First-principles data

According to PET-MAD (a learned potential), a 4× Rh Σ5(310) grain-boundary supercell with B inserted interstitially at site 1 has a segregation energy per defect of -0.97 eV and an excess volume V$_{ex}$ of 0.375 Å.
At the r2SCAN (VASP, unrelaxed) level, As_Si at the a-Ti$_{0.50}$(Si,Ge)0.50/Si$_{0.5}$Ge$_{0.5}$ contact (sample 1, plane 3, site 1, neighbours: 2 Ge, 2 Si) shows a bulk-to-site segregation energy of -0.36 eV and an electron SBH shift of -0.573 eV.
According to PET-MAD (a learned potential), chemisorbed oxygen on Mo(110) with +6% lattice strain has an adsorption energy of atomic oxygen at 1/4 monolayer coverage of -5.07 eV, an oxygen adsorption energy for the coverage step from 1/4 to 1/2 ML of -4.90 eV, an adsorption energy of oxygen on increasing the coverage from 1/2 to 1 ML of -4.36 eV and a perpendicular O–substrate stretch at θ = 1/4 ML of 426 cm-1.
At the r2SCAN (VASP, relaxed, arrangements: 3, mesh: 4, spin orbit: False) level, B migration along the Si⁰-Ge-O path with Ge replacing Si²⁺ at the Si(001)/SiO$_2$ interface under -5.0% strain (model A, entry 32, Si-Si bond length 2.36 Å, Si-O-Si bond angle 142°) shows a hop reaction energy (E$_{FS}$ − E$_{IS}$) of -0.640 eV.
According to ωB97M-V (PySCF, def2-TZVPD, basis: def2-QZVPPD), the BF insertion step at the H$_3$Si–NH$_2$ bond has an insertion barrier height of 26.10 kJ/mol.
At the LDA (CP2K, on a learned potential's structure) level, the Ru (11$\bar{2}$2) GB containing a vacancy at its loose site shows a resistance-area product of 0.648 fΩ m².
According to DFT-HSE06, C hopping along NH(for O)-Si⁴⁺-O at a Si(001)/SiO2 interface, model A (around 19: Si-O-Si 144° and 155°) has a hop reaction energy (E$_{FS}$ − E$_{IS}$) of 1.98 eV.
According to HSE06 (our DFT code, on a learned potential's structure, coarse mesh), the S-decorated Mo Σ5(310) grain boundary (one S atom in each of interstitial voids 1 and 3) has a segregation energy per defect of -2.62 eV.
At the r2SCAN (our DFT code, on VASP's structure, k points: 4) level, S for Si in plane 1 (site 2, with 2 Ti and 3 Si as neighbours) at a contact of amorphous Ti0.50Si0.50 on Si, sample 13 shows a bulk-to-site segregation energy of -1.64 eV and an electron SBH shift of -0.05 eV.
At the the mean of r2SCAN and BEEF-vdW level, chemisorbed oxygen on Ag(111) with +2% lattice strain shows an adsorption energy of atomic oxygen at 1/4 monolayer coverage of -0.45 eV, an oxygen adsorption energy for the coverage step from 1/4 to 1/2 ML of 0.48 eV, an adsorption energy of oxygen on increasing the coverage from 1/2 to 1 ML of 1.52 eV, a ΔΦ at 1/4 ML of 1.15 eV, a perpendicular O–substrate stretch at θ = 1/4 ML of 347 cm-1 and a ΔE for exchanging the top two layers in the presence of oxygen of 0.00 eV per atom.
According to DFT-r2SCAN, C in a void of the film (site 3, with 1 Ti and 4 Ge as neighbours) at a contact of amorphous Ti0.50(Si,Ge)0.50 on Si0.5Ge0.5, sample 16 has a dopant-induced volume change of 10.9 Å3, a residual energy after dopant removal of 0.00087 eV and a magnitude of the irreversible volume change left after dopant removal of 0.46 Å3.
At the r2SCAN (our DFT code, on a learned potential's structure, mesh ang: 32) level, the Cu Σ19(331) grain boundary co-doped with O in interstitial position 1 and S on the tight Cu site shows a segregation energy per defect of -0.66 eV.
At the kinetic Monte Carlo on BEEF-vdW (VASP, hop ceiling: 3) level, the iridium (111) surface with adsorbed O from an O$_2$ exposure of 50 × 10⁻⁶ Torr·s at 280 K shows an oxygen surface coverage of 0.53 ML.
At the kinetic Monte Carlo on r2SCAN (VASP) level, the rhodium (111) surface with adsorbed O from an O$_2$ exposure of 100 × 10⁻⁶ Torr·s at 600 K shows an oxygen surface coverage of 0.49 ML.
According to DFT-r2SCAN, sample 13 of the contact of amorphous Ti$_{0.50}$Si$_{0.50}$ on silicon with Si replaced by B at plane 3, site 1 (4 Si neighbours) has a dopant-induced volume change of -12.2 Å3, a residual energy after dopant removal of -8e-05 eV and a magnitude of the irreversible volume change left after dopant removal of 0.064 Å3.
At the HSE06 (VASP, on relaxed structures, arrangements: 3) level, Si hopping along O-Si⁴⁺-O at a Si(110)/SiO2 interface, model B (around 9: Si-O-Si 130° and 122°) shows a formation energy referenced to the atom in crystalline Si of 3.94 eV.
At the r2SCAN (VASP) level, oxygen on a monolayer of Rh on Pt(111), after 3 L of O2 at 600 K shows a ΔE$_{ads}$ for the last O atoms to adsorb of -2.71 eV and a ⟨E$_{ads}$(O)⟩ of -2.68 eV.
According to r2SCAN (our DFT code, unrelaxed), the phosphorus atom replacing silicon at film site 19, with 7 titanium and 2 silicon neighbours, in wide sample 5 of an amorphous Ti$_{0.50}$Si$_{0.50}$ contact to silicon has a bulk-to-site segregation energy of -0.76 eV and an electron SBH shift of -0.005 eV.
According to HSE06 (our DFT code), O$_{ads}$ on Au(111) covered with one monolayer of Os (strain = -3%) has an adsorption energy of atomic oxygen at 1/4 monolayer coverage of -3.83 eV and a ΔΦ at 1/4 ML of -0.53 eV.
At the r2SCAN (VASP, on a learned potential's structure, cutoff ev: 450, mesh ang: 32, semicore: True) level, the Σ3(112) GB of W with H_i at site 3 and Si_W at the tight site shows a segregation energy per defect of -0.0500 eV.
At the DFT-HSE06 level, a-SiO$_2$ model B with B migrating along O-Si(IV)-O around site 1 (Si-O-Si = 117° and 130°) shows a formation energy referenced to the atom in crystalline Si of 3.02 eV, a hop reaction energy (E$_{FS}$ − E$_{IS}$) of -0.160 eV and a migration energy of 1.99 eV.
According to r2SCAN (our DFT code, on a learned potential's structure, cutoff ev: 520, lead ang: 28, mesh ang: 34, transmission mesh ang: 130), a Σ3(112) iridium grain boundary with oxygen segregated to interstitial site 1 has a resistance-area product of 0.653 fΩ m².
At the kinetic Monte Carlo on PET-MAD (a learned potential) level, the osmium (0001) surface with adsorbed O from an O$_2$ exposure of 30 × 10⁻⁶ Torr·s at 400 K shows an oxygen surface coverage of 0.83 ML.
At the HSE06 (VASP, on relaxed structures, hybrid on mesh: True, test path: True) level, Ga hopping along Si⁰-Si²⁺-O at a Si(110)/SiO2 interface, model E (entry 32: Si-Si 2.33 Å, Si-O-Si 138°) shows a migration energy of 0.53 eV.
According to HSE06 (VASP, free layers: 2, k points: 12, layers: 4), oxygen chemisorbed on a one-atom-thick zinc overlayer on the (0001) face of rhenium has an adsorption energy of atomic oxygen at 1/4 monolayer coverage of -1.79 eV and a ΔΦ at 1/4 ML of 0.59 eV.
At the LDA (VASP, on a learned potential's structure, mesh ang: 32) level, a Σ3(111) rhodium grain boundary with phosphorus segregated to interstitial site 1 shows a segregation energy per defect of -0.11 eV.
According to r2SCAN (our DFT code, unrelaxed, k points: 2, spin orbit: False), Sn in a void of the film (site 1, with 4 Ti and 5 Si as neighbours) at a contact of amorphous Ti0.50Si0.50 on Si, sample 23 has a bulk-to-site segregation energy of 0.79 eV and an electron SBH shift of -0.164 eV.
At the LDA (SIESTA, on a learned potential's structure, single-ζ) level, a Σ5 twist (100) grain boundary in Cu shows a resistance-area product of 0.156 fΩ m².
At the the mean of r2SCAN and BEEF-vdW level, O/Fe/Fe/V(110) at -2% strain shows an adsorption energy of atomic oxygen at 1/4 monolayer coverage of -3.41 eV, an oxygen adsorption energy for the coverage step from 1/4 to 1/2 ML of -2.32 eV and a ΔE for exchanging the top two layers in the presence of oxygen of 0.00 eV per atom.
According to PET-MAD (a learned potential), a (11-22) grain boundary in Ru with C in hole 2 and C in hole 3 has a segregation energy per defect of -0.83 eV, a grain boundary formation energy of -0.59 J m⁻² and an excess volume V$_{ex}$ of 0.380 Å.
According to CCSD(T) at the basis limit, the AlH insertion step at the H$_3$Ge–OCH$_3$ bond has an insertion barrier height of -40.27 kJ/mol and a ΔE$_r$ of -256.47 kJ/mol.
At the r2SCAN (VASP, relaxed, arrangements: 3, force limit: 0.025, spin orbit: False) level, the As diffusion path Se–O–Si⁴⁺ across bridge 6 (∠Si–O–Si = 131°) in Si(110)/SiO$_2$ interface model A with Se substituting for Si³⁺ shows a hop reaction energy (E$_{FS}$ − E$_{IS}$) of -1.01 eV.